Computed values

trigonal Ga₃Mg₂Y [#164] by r²SCAN → ε2 at 0.5 eV excluding the intraband (Drude) term 66, ε2 at 0.75 eV excluding the intraband (Drude) term 59, ε2 at 1 eV excluding the intraband (Drude) term 37, ε2 at 1.25 eV excluding the intraband (Drude) term 32, ε2 at 1.5 eV excluding the intraband (Drude) term 25, ε2 at 2 eV excluding the intraband (Drude) term 23
orthorhombic Sn₃In₃RhNi₅ [#25] by r²SCAN → ε2 at 0.5 eV excluding the intraband (Drude) term 35, ε2 at 0.75 eV excluding the intraband (Drude) term 25, ε2 at 1 eV excluding the intraband (Drude) term 28, ε2 at 1.25 eV excluding the intraband (Drude) term 32, ε2 at 1.5 eV excluding the intraband (Drude) term 24, ε2 at 2 eV excluding the intraband (Drude) term 12
hexagonal NbHf₂B₆ [#191] by r²SCAN → ε2 at 3 eV excluding the intraband (Drude) term 14, ε2 at 5 eV excluding the intraband (Drude) term 10
triclinic Ga₂In₅ [#2] by r²SCAN → ε2 at 0.5 eV excluding the intraband (Drude) term 168, ε2 at 0.75 eV excluding the intraband (Drude) term 99, ε2 at 1 eV excluding the intraband (Drude) term 75, ε2 at 1.25 eV excluding the intraband (Drude) term 58, ε2 at 1.5 eV excluding the intraband (Drude) term 40, ε2 at 2 eV excluding the intraband (Drude) term 20
orthorhombic Ni₂SeS [#35] by r²SCAN → ε2 at 3 eV excluding the intraband (Drude) term 4.3, ε2 at 5 eV excluding the intraband (Drude) term 3.5
tetragonal Sn₄InCu₃Sr₂ [#115] by r²SCAN → ε2 at 0.5 eV excluding the intraband (Drude) term 36, ε2 at 0.75 eV excluding the intraband (Drude) term 22, ε2 at 1 eV excluding the intraband (Drude) term 14, ε2 at 1.25 eV excluding the intraband (Drude) term 12, ε2 at 1.5 eV excluding the intraband (Drude) term 17, ε2 at 2 eV excluding the intraband (Drude) term 19
monoclinic RhNb₂Se₆ [#12] by r²SCAN+rVV10 → ε2 at 3 eV excluding the intraband (Drude) term 10, ε2 at 5 eV excluding the intraband (Drude) term 11
tetragonal Ir₄FeV₅ [#123] by r²SCAN → ε2 at 0.5 eV excluding the intraband (Drude) term 76, ε2 at 0.75 eV excluding the intraband (Drude) term 55, ε2 at 1 eV excluding the intraband (Drude) term 32, ε2 at 1.25 eV excluding the intraband (Drude) term 30, ε2 at 1.5 eV excluding the intraband (Drude) term 31, ε2 at 2 eV excluding the intraband (Drude) term 30